Crystal, Symmetry, Case, Theory, Remark, Substitutional energy [eV]
rhombohedral MnGa₄, "R-3m, #166", "Ru dopant on a Mn site, 1/6 substitution", MACE-MPA-0 (machine-learned potential), -, -0.42
monoclinic TiMo₂Al₈, "Cm, #8", "Ta dopant on a Ti site, 1/5 substitution", TM, doubtful: it includes the strain energy of another functional's geometry, 0.26
cubic Sc₂Ir₂O₇, "Fd-3m, #227", "Cr dopant on an Ir site, 1/8 substitution", HSE06, "doubtful: the cells may be in different spin or electronic states, so their differences needn't come from the stated change", -6.09
tetragonal SrZn₁₁, "I4₁/amd, #141", "Au dopant on a Zn site (site 1 of 3), 1/22 substitution", GGA-PBEsol, -, -0.65
rhombohedral Zr₂PS₂, "R-3m, #166", "Se dopant on a S site, 1/14 substitution", rVV10, -, 0.53
W3CrB4, P1, "Se substituting for B (site 4 of 4), 1 in 16", GGA-PBEsol, -, 4.67
4H-zinc sulphide, -, "Cr dopant on a Zn site (site 1 of 2), 1/16 substitution", PET-OMat-S+D3(BJ) (machine-learned potential), -, 1.30
monoclinic Ba₂Zn₂PAsO, "Cm, #8", "Hg dopant on a Zn site (site 2 of 2), 1/8 substitution", LAK, doubtful: it includes the strain energy of another functional's geometry, 1.80
MoPAs, C2/m, "Te substituting for P, 1 in 12", GGA-PBEsol, -, 1.79
Bi2OS2, Ibam, "As substituting for Bi, 1 in 12", HSE06, "doubtful: the cells may differ in a second way, such as a distortion that only some of them made, so their differences needn't come from the stated change", 0.14
orthorhombic GaAl₅PAs₅, "Pmm2, #25", "Sb dopant on a P site, 1/4 substitution", r2SCAN+rVV10, -, 0.98
SrAuSi, P-3m1, "Ca substituting for Sr, 1 in 18", vdW-DF3-opt2, doubtful: it includes the strain energy of another functional's geometry, 0.08
Mn2CoAl, F-43m, "Hg substituting for Al, 1 in 8", r²SCAN, "doubtful: the run may have ended in a false, metastable or unconverged electronic or spin state", 1.98
BaSr3Ti4O12, P4/mmm, "Ca substituting for Sr (site 1 of 2), 1 in 6", GGA-PBEsol, -, 0.40
monoclinic ScInGaN₃, "C2/m, #12", "Al dopant on a Ga site (site 1 of 2), 1/4 substitution", HSE06, doubtful: it includes the strain energy of another functional's geometry, -2.10
SrScPO, Pmc21, "Cl substituting for O, 1 in 8", r²SCAN, -, 3.59
MgYAu2, P63/mmc, "Mn substituting for Mg, 1 in 8", r2SCAN+rVV10, -, 0.57
orthorhombic SrCaRu₂O₆, "Amm2, #38", "P dopant on an O site (site 2 of 4), 1/18 substitution", r²SCAN, -, 5.07
LuScO3, P63/mmc, "Y substituting for Sc, 1 in 6", optB88-vdW, doubtful: it includes the strain energy of another functional's geometry, 0.41
RbPt2Se3, R-3m, "S substituting for Se, 1 in 12", GGA-PBEsol, -, -0.16
trigonal TaW₃Se₆Te₂, "P3m1, #156", "As dopant on a Te site (next to 3 Ta), 1/6 substitution", optB88-vdW, doubtful: it includes the strain energy of another functional's geometry, 0.41
orthorhombic tellurium, "P2₁2₁2₁, #19", "substitutional Bi (site 2 of 4), 1/32 substitution", r2SCAN+D3(BJ), -, 0.33
triclinic silica, "P1, #1", "H dopant on an O site (site 3 of 8), 1/32 substitution", MACE-MPA-0 (machine-learned potential), -, 5.42
tetragonal CsV₂S₂O, "P4/mmm, #123", "Mn dopant on a vanadium site, 1/8 substitution", GGA-PBEsol, -, 1.24
orthorhombic Mg₂OS, "Pmmn, #59", "As dopant on a S site, 1/8 substitution", r²SCAN, -, 3.45
orthorhombic ScIn₂Al₂N₅, "Imm2, #44", "Pb dopant on an Al site, 1/10 substitution", r²SCAN, -, 5.40
cubic Pt₇Cu, "Fm-3m, #225", "Mg dopant on a Cu site, 1/4 substitution", r2SCAN+rVV10+SOC, doubtful: it includes the strain energy of another functional's geometry, -2.06
cubic PtAg₃, "Pm-3m, #221", "Al dopant on a Pt site, 1/8 substitution", HSE06, doubtful: it includes the strain energy of another functional's geometry, -0.35
SnGe6Si9, Pm, "Ga substituting for Si (site 1 of 9), 1 in 18", HSE06, doubtful: it includes the strain energy of another functional's geometry, 0.35
ZrNbV4, F-43m, "Mo substituting for V, 1 in 16", rMS-RPBEl, doubtful: it includes the strain energy of another functional's geometry, -0.45
triclinic In₄Sn₃O₁₂, "P1, #1", "Mg dopant on an In site (site 3 of 4), 1/8 substitution", r²SCAN, -, 0.03
monoclinic LaZr₂CrN₄, "P2₁/m, #11", "P dopant on a N site (next to 1 Cr), 1/16 substitution", r2SCAN+rVV10, doubtful: it includes the strain energy of another functional's geometry, 1.82